First-principles data

IrRhAl4 (space group #12) by HSE06 hybrid DFT => incompressibility 186 GPa
MgPt2Al (space group #139) by HSE06 hybrid DFT => incompressibility 172 GPa